Calculated properties

Calculations on ⅔ H + ⅓ Cl on Si(111) at −3% strain with DFT (PBEsol) yield a grafting energy E$_{graft}$ of -0.228 eV per site.